* Co2PdCu2 (space group C2/m, No. 12), parallel magnetic moments: OFR2 largest atomic spin magnetic moment 1.729 μ_B
* SrMg2NiF8 (space group P2/m, No. 10), 120° spiral magnetic order: HSE06 hybrid DFT largest atomic spin magnetic moment 1.767 μ_B, relative energy E_rel (ferromagnetic start = 0) -0.027 meV per Ni atom